Computed values

slab model of the monoclinic ZrO2 (011) surface (P21/c, free-standing, 8 cation layers), with 1 × (O replaced by 2 F) on each face per 38 Å² cell by one-shot HSE06 on r2SCAN+rVV10 orbitals and geometries (remark: not checked against measurements) → specific surface energy (mean of both faces, relative to the crystal and free HF and H2O at 0 K) 0.1 J m-2, ΔE vs. bulk m-phase (P21/c) and free HF and H2O at 0 K 43.1 meV per cation, ΔE_rxn per O exchanged for 2 F (clean-slab reference, HF consumed, H2O formed, negative if favored) -3.173 eV, ionisation potential shift relative to the clean slab (measured from the bulk valence band maximum, averaged over the two faces) 1.92 eV
a free-standing (101) film of 2 cation layers cut from tetragonal (P42/nmc) Hf0.5Zr0.5O2, indexed on a 3.6 × 3.6 × 5.2 Å cell, Hf and Zr in alternate planes, bare by one-shot HSE06 on r2SCAN+rVV10 orbitals and geometries (remark: not checked against measurements) → specific surface energy (mean of both faces) 1.1 J m-2, ΔE vs. bulk monoclinic (P21/c) 915.8 meV per cation, relative energy of the parent bulk polymorph, referenced to bulk monoclinic P21/c 125.9 meV per cation
niobium trialuminide(213) surface (space group I4/mmm), outer planes as cut: Al/Nb/Al/Al at depths of 0.0/0.4/0.7/1.1 Å, axes: 3.8 × 3.8 × 8.6 Å by optB88-vdW//rev-vdW-DF2 (remark: not checked against measurements) → specific surface energy (at mid-range chemical potentials) 2.1 J m-2
a free-standing (100) film of 8 cation layers cut from anatase (I41/amd) TiO2, 2×1 cell, with 4 × (O replaced by NH) on each face per 72 Å² cell by PBEsol on r2SCAN+rVV10 geometries (remark: not checked against measurements) → specific surface energy (mean of both faces, relative to the crystal and free NH3 and H2O at 0 K) 1.5 J m-2, energy per O-to-NH exchange on the clean film by reaction with NH3 and loss of H2O (products minus reactants) 0.872 eV
titanium nitride(301) surface (space group Fm-3m), unreconstructed, vicinal to (100) by RPBE on rescaled PBEsol geometries (remark: not checked against measurements) → specific surface energy 1.5 J m-2
a free-standing (011) film of 4 cation layers cut from polar orthorhombic (Pca21) HfO2, polar axis c, with 3 H2O taken up on each face and 1 × (H⁺ taken off on the positive face and H⁺ added on the negative face) per 37 Å² cell by one-shot HSE06 on r2SCAN+rVV10 orbitals and geometries (remark: not checked against measurements) → specific surface energy (mean of both faces, relative to the crystal and free H2O at 0 K) -0.1 J m-2, excess energy over the bulk monoclinic (P21/c) polymorph and free H2O molecules at 0 K 23.5 meV per cation, relative energy of the parent bulk polymorph, referenced to bulk monoclinic P21/c 71.9 meV per cation, cumulative H2O adsorption energy per cell on the initially bare film (negative if energetically favoured) -8.354 eV
NbSi2 (space group P6422), (11-20) surface, outer planes as cut: NbSi2/Nb2Si2/Si2/NbSi2 at depths of 0.0/1.2/1.3/2.4 Å by RPBE//rev-vdW-DF2 (remark: not checked against measurements) → specific surface energy 2.0 J m-2
iridium monosilicide(100) surface (space group Pnma), outer planes as cut: Si/Ir2/Si/Si at depths of 0.0/1.0/2.0/2.8 Å, axes: 5.6 × 3.3 × 6.3 Å by optB88-vdW//rev-vdW-DF2 (remark: not checked against measurements) → specific surface energy 2.6 J m-2
rhodium(501) surface (space group Fm-3m), unreconstructed, vicinal to (100) by DFT-PBEsol (remark: not checked against measurements) → specific surface energy 3.0 J m-2
scandium monosilicide(021) surface (space group Cmcm), outer planes as cut: Si/Si/Sc/Sc at depths of 0.0/0.5/1.6/1.8 Å, axes: 4.0 × 9.9 × 3.7 Å by optB88-vdW//rev-vdW-DF2 (remark: not checked against measurements) → specific surface energy (at mid-range chemical potentials) 2.1 J m-2
tungsten disilicide(211) surface (space group I4/mmm), outer planes as cut: Si/Si/W/Si at depths of 0.0/0.5/0.9/1.4 Å, axes: 3.2 × 3.2 × 7.9 Å by r2SCAN+rVV10//rev-vdW-DF2 (remark: not checked against measurements) → specific surface energy (at mid-range chemical potentials) 2.9 J m-2
Cu (space group Fm-3m), (11 9 -1) surface, unreconstructed, vicinal to (110) by r2SCAN+rVV10 on rescaled PBEsol geometries (remark: not checked against measurements) → specific surface energy 2.1 J m-2
freestanding Al2O3 thin film with (100) surfaces and 2 cation layers derived from the bulk θ structure (C2/m), indexed on a 11.8 × 2.9 × 5.6 Å cell, bare by r2SCAN+rVV10 (remark: not checked against measurements) → specific surface energy (mean of both faces) 0.9 J m-2, energy relative to the bulk α (corundum, R-3c) phase 552.0 meV per cation, energy of the crystal that it was cut from relative to the bulk α (corundum, R-3c) phase 76.9 meV per cation, abs. face-to-face vacuum-level offset 0.01 eV
a free-standing (11-20) film of 10 cation layers cut from wurtzite (P63mc) GaN, with 1 HF taken up on each face per 29 Å² cell by PBEsol on r2SCAN+rVV10 geometries (remark: not checked against measurements) → specific surface energy (mean of both faces, relative to the crystal and free HF at 0 K) 0.6 J m-2, energy with respect to bulk wurtzite (P63mc) and gas-phase HF at 0 K 109.9 meV per cation, ΔE_ads per HF vs. the bare slab (exothermic if negative) -2.231 eV
AlPd(210) surface (space group P213), outer planes as cut: Pd/Al/Al/Pd at depths of 0.0/0.1/0.2/0.3 Å by rev-vdW-DF2 (remark: not checked against measurements) → specific surface energy 2.1 J m-2
Ni2Al3 (space group P-3m1), (0001) surface, outer planes as cut: Ni/Al/Al/Ni at depths of 0.0/1.0/2.4/3.5 Å, axes: 4.0 × 4.0 × 4.9 Å by optB88-vdW//rev-vdW-DF2 (remark: not checked against measurements) → specific surface energy (at mid-range chemical potentials) 2.9 J m-2
molybdenum disilicide, (2 1 -3) face, C11b structure, unreconstructed, vicinal to (110) by LDA on rescaled PBEsol geometries (remark: not checked against measurements) → specific surface energy 2.8 J m-2
AlCu(100) surface (space group C2/m), outer planes as cut: Cu/AlCu/Cu/Al at depths of 0.0/1.1/2.2/2.3 Å, axes: 12.1 × 4.1 × 6.9 Å by RPBE//rev-vdW-DF2 (remark: not checked against measurements) → specific surface energy (at mid-range chemical potentials) 1.7 J m-2